DFT results

Within r2SCAN+D3(BJ), a C atom occupying a Si lattice site (C_Si) (site 2 of 4) in HfTi4Mo3Si8 (#25) (substitution level 1/16) is found to have a density of states within about 0.4 eV of the Fermi energy of 0.552 states/eV per atom. The (100) surface of Ca2Pt2Pd2P3 (I-4m2) (6.1 Å film) was studied in optB88-vdW, where its E_vac − E_F equals 4.36 eV. Ta2Si (I4/mcm) was studied in r2SCAN+rVV10, where its density of states within about 0.4 eV of the Fermi energy equals 0.539 states/eV per atom. Within r2SCAN, a neutral vacancy on the Ge sublattice (V_Ge) (site 4 of 8) in SnGe2 (#25) (24 atoms/cell) is found to have a mean radial shift ⟨Δr⟩ of the defect's first neighbours (negative if inward) of -0.216 Å and a largest displacement of a host atom of 0.367 Å. Mo substituting for V in MgVO2 (I41/amd) (1 in 8) was studied in r2SCAN-L, where its calculated energy of the lowest unoccupied state relative to the highest occupied state equals 0.150 eV. Within r2SCAN+D4, a (010) slab of LaBiO2Se (#11) (4.1 Å thick film) is found to have an ionization energy of 4.82 eV. Within PET-MAD-S 1.6 (machine-learned potential), Nb substituting for Ta (next to 3 Ge, 5 Si, 2 Ta and 2 Ti) in Ta2Ti6Si5Ge3 (Pm) (1 in 4) is found to have an energy of substitution of -0.16 eV. Within HISS, a neutral V interstitial in V2CrGaO6 (R3) (40-atom cell) is found to have a calculated energy of the lowest unoccupied state relative to the highest occupied state of 1.431 eV, a total spin moment per cell of 9 μB and a maximum site-projected spin moment of 2.536 μB. A neutral vacancy on the Nb sublattice (V_Nb) (site 1 of 2) in Nb6C3N (#146) (40-atom supercell, referenced to the pure elements) was studied in vdW-DF-cx (remark: doubtful: it includes the strain energy of another functional's geometry), where its E_f equals 4.70 eV. Within HSE06, In2Al2PSb2As (#35) is found to have a modulus of rigidity (Hill average) of 32.68 GPa, a Young's modulus E in the Hill approximation of 82.98 GPa, an In2Al2PAs3–In2Al2PSb3 mixing energy (Cmm2 endmembers as reference) of 18.39 meV per atom, a Poisson's ratio (Hill) of 0.270, a Vickers hardness H_V from an empirical formula of 4.934 GPa and a longitudinal sound velocity v_l (polycrystalline) of 4.688 km/s. Neutral Al on the Sr site (Al_Sr) in SrAlSiN3 (#4) (48 atoms/cell) was studied in GAM, where its total spin moment per cell equals 1 μB and its maximum site-projected spin moment equals 0.189 μB. Within HISS, a Co atom occupying a Pd lattice site (Co_Pd) (next to 7 Ge and 1 Pd) in Pd3Ge4 (#166) (substitution level 1/12) is found to have a density of states within about 0.4 eV of the Fermi energy of 0.277 states/eV per atom. Within SevenNet-0 (machine-learned potential), BaSrBiF2 (I4mm) is found to have a volume per atom of 26.7 Å3/atom. Al3PAs2 (P63mc) was studied in HSE06, where its volume per atom equals 22.1 Å3/atom. Y5IrZn4 (P4/mmm) was studied in PBEsol, where its volume per atom equals 21.3 Å3/atom. A Si atom occupying a Ga lattice site (Si_Ga) (site 4 of 4) in Ga8P7As (#42) (substitution level 1/24) was studied in HSE06 (remark: doubtful), where its energy of substitution equals 1.96 eV. Nb2ReWSe8 (#8) was studied in rVV10, where its formation energy per atom equals -0.62 eV/atom. A neutral vacancy on the Sn sublattice (V_Sn) in SnGe3 (#63) (32-atom supercell, Ge-rich conditions) was studied in HSE06 (remark: doubtful: it includes the strain energy of another functional's geometry), where its E_f equals 3.09 eV. A sheet of Cu2TeCl6 (#148) (layer count 2) was studied in mBEEF, where its calculated band gap equals 1.79 eV. Within LDA (VWN), Mn5Cr3Co4Ge4 (#215) (remark: doubtful) is found to have a magnetic moment per atom of 0.57 Bohr magnetons per atom. Nb5Cu (#123) was studied in PBEsol, where its minimum optical phonon frequency ω_min at the Γ point (imaginary modes negative) equals 83.09 cm-1. Sc4RuPd3 (#123) was studied in PBEsol, where its density of states within about 0.2 eV of the Fermi energy equals 0.539 states/eV per atom, its modulus of rigidity (Hill average) equals 43.59 GPa, its Young's modulus E in the Hill approximation equals 117.8 GPa, its single-crystal elastic constant C11 equals 194.4 GPa, its single-crystal elastic constant C12 equals 92.40 GPa and its single-crystal elastic constant C13 equals 116.2 GPa. Within r2SCAN-L, Ca2ScSbO6 (#225) is found to have a formation energy per atom of -2.76 eV/atom. Within LDA, Zn substituting for In in InGa5Sb6 (P1) (1 in 4) (remark: doubtful: it includes the strain energy of another functional's geometry) is found to have an energy of substitution of 0.10 eV. A (11-20) slab of KIrS2 (#166) (5.6 Å thick film) was studied in optB86b-vdW (remark: doubtful: it includes the strain energy of another functional's geometry), where its surface energy σ equals 1.06 J/m². Within r2SCAN, a (110) slab of monoclinic AlNbO4 (#12) (10.7 Å thick film) is found to have a surface energy σ of 0.99 J/m². A neutral In vacancy (site 1 of 4) in In2AlP2As (P3m1) (48-atom cell) was studied in r2SCAN, where its calculated largest eigenvalue gap in the neighborhood of the Fermi level equals 0.845 eV and its calculated energy of the lowest unoccupied state relative to the highest occupied state equals 0.000 eV. Mg2MnNi3 (#194) was studied in PBEsol, where its single-crystal elastic constant C13 equals 65.66 GPa, its single-crystal elastic constant C33 equals 247.8 GPa, its single-crystal elastic constant C44 equals 53.04 GPa, its maximum site-projected spin moment equals 2.942 μB, its Poisson's ratio (Hill) equals 0.271 and its longitudinal sound velocity v_l (polycrystalline) equals 6.039 km/s. Within HSE06, a neutral Hf vacancy (next to 6 N) in Hf2Nb4CN5 (P3m1) (48-atom cell) is found to have a density of states within about 0.4 eV of the Fermi energy of 0.172 states/eV per atom. Within r2SCAN, a (100) slab of IrRh2Zn (#139) (5.7 Å thick film) is found to have an E_vac − E_F of 5.16 eV. A sheet of VTe3 (P21/m) (1 layer) was studied in HSE06+D3(BJ), where its calculated band gap equals 0.00 eV. Within MS0, a (010) slab of Ir5RhAl6 (#65) (6.3 Å thick film) is found to have an E_vac − E_F of 5.10 eV.